| Crystal | Space group | Method | Result |
|---|---|---|---|
| Ca2Rh4GaGe3 | P-4m2 | r2SCAN meta-GGA | absolute value of eQV_zz/h at the gallium nucleus 9.50 MHz; max. NQR freq. (Ga) 4.75 MHz |
| BaCuSi | P213 | r2SCAN meta-GGA | absolute value of eQV_zz/h at the copper nucleus 32.8 MHz; max. NQR freq. (Cu) 16.4 MHz; EFG tensor eigenvalue Vzz for Si 1.03 ×10²¹ V/m²; silicon electric field gradient (EFG) asymmetry parameter 0.00 |
| CaPtAs2 | P2/m | r2SCAN meta-GGA | absolute value of eQV_zz/h at the arsenic nucleus 133 MHz; max. NQR freq. (As) 66.5 MHz |
| Rb2NaAmCl6 | C2/m | r2SCAN+rVV10 | absolute value of eQV_zz/h at the sodium nucleus 0.418 MHz; max. NQR freq. (Na) 0.222 MHz |
| NaNpTaO6 | P-31c | r2SCAN+U | absolute value of eQV_zz/h at the tantalum nucleus 938 MHz; max. NQR freq. (Ta) 201 MHz; EFG tensor eigenvalue Vzz for O 2.42 ×10²¹ V/m²; oxygen electric field gradient (EFG) asymmetry parameter 0.78; absolute value of eQV_zz/h at the oxygen nucleus 1.50 MHz; max. NQR freq. (O) 0.412 MHz |
| SrCaSe2 | R-3m | r2SCAN+rVV10 | absolute value of eQV_zz/h at the calcium nucleus 0.263 MHz; max. NQR freq. (Ca) 0.056 MHz; EFG tensor eigenvalue Vzz for Se -0.13 ×10²¹ V/m²; selenium electric field gradient (EFG) asymmetry parameter 0.00 |
| Sr2CoOsO6 | P-1 | r2SCAN+U | absolute value of eQV_zz/h at the cobalt nucleus 94.5 MHz; max. NQR freq. (Co) 20.0 MHz |
| Sc2ZrCo9 | R-3m | r2SCAN meta-GGA | absolute value of eQV_zz/h at the zirconium nucleus 35.6 MHz; max. NQR freq. (Zr) 10.7 MHz |
| La2Rh4GaSn3 | P-4m2 | r2SCAN meta-GGA | absolute value of eQV_zz/h at the gallium nucleus 5.58 MHz; max. NQR freq. (Ga) 2.79 MHz |
| LaCrC | P4/nmm | r2SCAN+rVV10 | absolute value of eQV_zz/h at the chromium nucleus 6.94 MHz; max. NQR freq. (Cr) 3.47 MHz; EFG tensor eigenvalue Vzz for C 0.21 ×10²¹ V/m²; carbon electric field gradient (EFG) asymmetry parameter 0.00 |
| Hf2NbGa | P4/mmm | r2SCAN meta-GGA | absolute value of eQV_zz/h at the niobium nucleus 62.9 MHz; max. NQR freq. (Nb) 10.5 MHz; EFG tensor eigenvalue Vzz for Ga -3.43 ×10²¹ V/m²; gallium electric field gradient (EFG) asymmetry parameter 0.00; absolute value of eQV_zz/h at the gallium nucleus 14.2 MHz; max. NQR freq. (Ga) 7.09 MHz |
| ScPd3Au3 | R-3 | r2SCAN meta-GGA | absolute value of eQV_zz/h at the palladium nucleus 69.5 MHz; max. NQR freq. (Pd) 19.4 MHz |
| Cs2BiWO4(PO4) | Ibca | r2SCAN meta-GGA | absolute value of eQV_zz/h at the bismuth nucleus 90.0 MHz; max. NQR freq. (Bi) 14.3 MHz; EFG tensor eigenvalue Vzz for W 3.54 ×10²¹ V/m²; tungsten electric field gradient (EFG) asymmetry parameter 0.86; EFG tensor eigenvalue Vzz for P 1.10 ×10²¹ V/m²; phosphorus electric field gradient (EFG) asymmetry parameter 0.90 |
| BaAu9In2 | R-3m | r2SCAN meta-GGA | absolute value of eQV_zz/h at the indium nucleus 56.5 MHz; max. NQR freq. (In) 9.42 MHz |
| BaMn2Am2O7 | I4/mmm | r2SCAN+U | absolute value of eQV_zz/h at the manganese nucleus 5.34 MHz; max. NQR freq. (Mn) 1.60 MHz |
| Y6CoPd2 | P21/c | r2SCAN meta-GGA | absolute value of eQV_zz/h at the palladium nucleus 129 MHz; max. NQR freq. (Pd) 34.3 MHz |
| LiAg2IBr2 | Cmc21 | r2SCAN+rVV10 | absolute value of eQV_zz/h at the bromine nucleus 58.1 MHz; max. NQR freq. (Br) 30.0 MHz |
| C6H6Br2Cl2CuN4 | C2/c | r2SCAN+rVV10 | absolute value of eQV_zz/h at the bromine nucleus 192 MHz; max. NQR freq. (Br) 99.1 MHz; EFG tensor eigenvalue Vzz for Cl 37.9 ×10²¹ V/m²; chlorine electric field gradient (EFG) asymmetry parameter 0.07; absolute value of eQV_zz/h at the chlorine nucleus 74.9 MHz; max. NQR freq. (Cl) 37.5 MHz |
| KBiMgSe3 | P21/m | r2SCAN+rVV10 | absolute value of eQV_zz/h at the bismuth nucleus 146 MHz; max. NQR freq. (Bi) 24.3 MHz; EFG tensor eigenvalue Vzz for Mg 0.69 ×10²¹ V/m²; magnesium electric field gradient (EFG) asymmetry parameter 0.38; absolute value of eQV_zz/h at the magnesium nucleus 3.31 MHz; max. NQR freq. (Mg) 0.967 MHz |
| La3Mg3Ir2Pt | P-62m | r2SCAN meta-GGA | absolute value of eQV_zz/h at the magnesium nucleus 3.56 MHz; max. NQR freq. (Mg) 1.00 MHz |
| Cs2SrCaAs2 | P-4m2 | r2SCAN+rVV10 | absolute value of eQV_zz/h at the strontium nucleus 34.4 MHz; max. NQR freq. (Sr) 5.73 MHz; EFG tensor eigenvalue Vzz for Ca 2.13 ×10²¹ V/m²; calcium electric field gradient (EFG) asymmetry parameter 0.00; absolute value of eQV_zz/h at the calcium nucleus 2.10 MHz; max. NQR freq. (Ca) 0.450 MHz |
| ZrPd6Sb | P4/mmm | r2SCAN meta-GGA | absolute value of eQV_zz/h at the antimony nucleus 26.0 MHz; max. NQR freq. (Sb) 7.81 MHz |
| NaTaSiO5 | C2/c | r2SCAN meta-GGA | absolute value of eQV_zz/h at the tantalum nucleus 1665 MHz; max. NQR freq. (Ta) 338 MHz; EFG tensor eigenvalue Vzz for Si -0.78 ×10²¹ V/m²; silicon electric field gradient (EFG) asymmetry parameter 0.17 |
| KAuI2 | R-3m | r2SCAN+rVV10 | absolute value of eQV_zz/h at the iodine nucleus 804 MHz; max. NQR freq. (I) 241 MHz |
| Ba2BiTaO6 | R-3 | r2SCAN meta-GGA | absolute value of eQV_zz/h at the bismuth nucleus 5.67 MHz; max. NQR freq. (Bi) 0.944 MHz; EFG tensor eigenvalue Vzz for Ta 1.46 ×10²¹ V/m²; tantalum electric field gradient (EFG) asymmetry parameter 0.00; absolute value of eQV_zz/h at the tantalum nucleus 112 MHz; max. NQR freq. (Ta) 24.0 MHz |
| Ba4Cu3O6Se | Im-3m | r2SCAN meta-GGA | absolute value of eQV_zz/h at the copper nucleus 3.56 MHz; max. NQR freq. (Cu) 1.78 MHz; EFG tensor eigenvalue Vzz for O 13.8 ×10²¹ V/m²; oxygen electric field gradient (EFG) asymmetry parameter 0.00; absolute value of eQV_zz/h at the oxygen nucleus 8.57 MHz; max. NQR freq. (O) 2.57 MHz |
| Y8GeAs3Te3 | R-3m | r2SCAN+rVV10 | absolute value of eQV_zz/h at the arsenic nucleus 13.1 MHz; max. NQR freq. (As) 6.72 MHz; EFG tensor eigenvalue Vzz for Te -3.14 ×10²¹ V/m²; tellurium electric field gradient (EFG) asymmetry parameter 0.30 |
| Cs3HgI3 | R-3 | r2SCAN+rVV10 | absolute value of eQV_zz/h at the iodine nucleus 14.4 MHz; max. NQR freq. (I) 4.26 MHz |
| BaCu2Se2 | Fddd | r2SCAN meta-GGA | absolute value of eQV_zz/h at the copper nucleus 10.8 MHz; max. NQR freq. (Cu) 5.40 MHz; EFG tensor eigenvalue Vzz for Se -11.0 ×10²¹ V/m²; selenium electric field gradient (EFG) asymmetry parameter 0.25 |
| LaAlSe3 | C2/m | r2SCAN+rVV10 | absolute value of eQV_zz/h at the aluminum nucleus 6.45 MHz; max. NQR freq. (Al) 1.75 MHz |
| SrAlSb | Pnma | r2SCAN+rVV10 | absolute value of eQV_zz/h at the aluminum nucleus 9.51 MHz; max. NQR freq. (Al) 2.58 MHz; EFG tensor eigenvalue Vzz for Sb 23.8 ×10²¹ V/m²; antimony electric field gradient (EFG) asymmetry parameter 0.35; absolute value of eQV_zz/h at the antimony nucleus 312 MHz; max. NQR freq. (Sb) 91.5 MHz |
| Ba2SrLaSe4 | P2/m | r2SCAN+rVV10 | absolute value of eQV_zz/h at the lanthanum nucleus 9.10 MHz; max. NQR freq. (La) 1.94 MHz |